{"formula": "HN(CH₃)₂ on Hf/N-terminated HfN(100)", "xc": "rev-vdW-DF2", "remark": "this method missed its lab check on binding energies; the program warned about an electronic state", "adsorption free energy in the harmonic approximation at 200 °C and 10 Pa [eV]": 0.07, "adsorption free energy in the harmonic approximation at 300 °C and 10 Pa [eV]": 0.32, "adsorption free energy in the harmonic approximation at 400 °C and 10 Pa [eV]": 0.57}
{"formula": "adsorbed AlCl₂I on Al-terminated θ-CuAl₂(001)", "xc": "r2SCAN+rVV10//rev-vdW-DF2", "remark": "the same calculation in rev-vdW-DF2 missed its lab check on binding energies", "adsorption free energy in the harmonic approximation at 200 °C and 10 Pa [eV]": -0.65, "adsorption free energy in the harmonic approximation at 300 °C and 10 Pa [eV]": -0.39, "adsorption free energy in the harmonic approximation at 400 °C and 10 Pa [eV]": -0.13}
{"formula": "WO₂F/W(110)", "xc": "optB88-vdW//rev-vdW-DF2", "remark": "the same calculation in rev-vdW-DF2 missed its lab check on binding energies", "adsorption free energy in the harmonic approximation at 200 °C and 10 Pa [eV]": -3.70, "adsorption free energy in the harmonic approximation at 300 °C and 10 Pa [eV]": -3.40, "adsorption free energy in the harmonic approximation at 400 °C and 10 Pa [eV]": -3.11}
{"formula": "TiCl₄/γ-TiAl(110) (Al-terminated)", "xc": "optB88-vdW//rev-vdW-DF2", "remark": "the same calculation in rev-vdW-DF2 missed its lab check on binding energies", "adsorption free energy in the harmonic approximation at 200 °C and 10 Pa [eV]": -1.15, "adsorption free energy in the harmonic approximation at 300 °C and 10 Pa [eV]": -0.88, "adsorption free energy in the harmonic approximation at 400 °C and 10 Pa [eV]": -0.61}